Computed values

binary-encounter-Bethe (BEB) theory on Hartree-Fock orbitals with an ωB97M-V threshold predicts that gaseous Sc(NMe2)2(OH) (name: bis(dimethylamido)(hydroxo)scandium) (remark: not checked against measurements) has a total electron-impact ionization cross section at 8 eV of 0.0562 Å², a total electron-impact ionization cross section at 10 eV of 0.651 Å², a total electron-impact ionization cross section at 12 eV of 1.39 Å², a total electron-impact ionization cross section at 15 eV of 3.22 Å², a total electron-impact ionization cross section at 20 eV of 7.56 Å² and a total electron-impact ionization cross section at 30 eV of 14.1 Å².